Simulation summary

BaAl4 (I4/mmm)
functional: r2SCAN
resistivity at 300 K of a square wire 8 nm wide in r2SCAN: 43.6 μΩ cm

TiNbB2 (Amm2)
functional: r2SCAN
resistivity at 300 K of a square wire 8 nm wide in r2SCAN: 13.4 μΩ cm

IrCuBe2 (P4/mmm)
functional: r2SCAN
resistivity at 300 K of a square wire 8 nm wide in r2SCAN: 14.8 μΩ cm

BaMg2Ag4Ge2 (P4/mmm)
functional: r2SCAN
resistivity at 300 K of a square wire 8 nm wide in r2SCAN: 29.7 μΩ cm